Calculated properties

## product adduct of the vapor-phase abstraction step MoO2F2 + SiCl3 → MoO2F + SiCl3F, spin doublet
ωB97X-D3(BJ) results
molybdenum–fluorine distance for the bond that the reaction cleaves: 3.95 Å
MBO(Mo–F) for the bond broken during the reaction: 0.00
Si-F internuclear distance for the bond formed in going from reactants to products: 1.57 Å
Mayer bond order for the silicon–fluorine bond established in the course of the reaction: 1.24

## the gas-phase silylation MoOF4 + SiH2Cl2 → MoO(SiHCl2)F3 + HF
ωB97X-D3(BJ) results
distance between the Mo and F atoms of the reacting bond in the first reactant: 1.84 Å
first-reactant Mayer bond order for the Mo–F bond that undergoes reaction: 0.90
Mo Hirshfeld charge (first reactant): 1.13 e
H–Si bond length (reacting bond, second reactant): 1.47 Å
Mayer bond order of the reacting H-Si bond in the second reactant: 0.94